Computed values

WNbS3Te in P3m1, No. 156; HSE06+D3(BJ) (remark: without LO-TO splitting); highest zone-center phonon frequency 429 cm⁻¹
BeCdO2 in I-42d, No. 122, 3 GPa; r2SCAN (remark: without LO-TO splitting); highest zone-center phonon frequency 724 cm⁻¹